1. FeIr (space group Pm-3m, No. 221): r2SCAN meta-GGA maximum local magnetic moment 3.35 Bohr magnetons, volume magnetization μ<sub>0M</sub> 0.00 T, magnitude of the spin polarization at the Fermi level 0.0 %, energy gain of the FM state over the most stable alternative spin configuration -137.8 meV per magnetic atom